Computed values

BaCaMoWO8 (space group I-4) was studied in DFT-PBEsol, where its energy of formation equals -2.62 eV per atom.